DFT results

rev-vdW-DF2 run on elementary step Mo(CH₃NCH₂)* + * → Mo* + CH₃NCH₂* on Mo(111) finished: Mo-N separation at the saddle point for the dissociating bond = 2.76 Å, magnitude of the imaginary frequency at the transition state in the rigid-slab approximation = 107 cm⁻¹, total net Bader charge of the adsorbed species in the TS geometry = -0.71 e, zero-point energy correction to the forward activation energy = 0.00 eV